DFT results

crystal & symmetry & method & result & measured \\
\hline
Mg3HgTe4 & P-43m & r2SCAN+rVV10 & ρ_calc 4.83 g/cm3; E_compound − E_competing phases 10 meV/atom; atomization energy per atom 2.83 eV/atom & - \\
intermetallic Hf3MnIr2 & Cmmm & r2SCAN & ρ_calc 16.09 g/cm3; E_compound − E_competing phases 44 meV/atom; atomization energy per atom 6.83 eV/atom; electronic DOS g(E_F) 0.28 per eV per atom & - \\
zinc-blende InSb & - & r2SCAN & ρ_calc 5.58 g/cm3; E_compound − E_competing phases -233 meV/atom; atomization energy per atom 2.72 eV/atom; electronic DOS g(E_F) 0.00 per eV per atom & density = 5.74 g/cm³ (zincblende, solid at the melting point), cohesive energy = 2.8 eV per atom (zincblende) \\
neodymium tungsten sulfide NdW6S8 & R-3 & r2SCAN+rVV10 & ρ_calc 9.10 g/cm3; E_compound − E_competing phases 138 meV/atom; electronic DOS g(E_F) 0.33 per eV per atom & - \\
intermetallic UMn & Fd-3m & r2SCAN & ρ_calc 14.54 g/cm3; E_compound − E_competing phases -112 meV/atom; atomization energy per atom 4.46 eV/atom; electronic DOS g(E_F) 0.63 per eV per atom & - \\
beta-MoB & Cmcm & optB86b-vdW & ρ_calc 8.58 g/cm3; E_compound − E_competing phases 10 meV/atom; electronic DOS g(E_F) 0.47 per eV per atom & density = 8.4 g/cm³ (β) \\
gadolinium iridium boride GdIr3B2 & P6/mmm & r2SCAN & ρ_calc 15.62 g/cm3; E_compound − E_competing phases 10 meV/atom; atomization energy per atom 7.03 eV/atom; electronic DOS g(E_F) 0.14 per eV per atom & - \\
niobium cadmium carbide Nb2CdC & P63/mmc & r2SCAN & ρ_calc 8.16 g/cm3; E_compound − E_competing phases 39 meV/atom; atomization energy per atom 5.79 eV/atom; electronic DOS g(E_F) 0.37 per eV per atom & - \\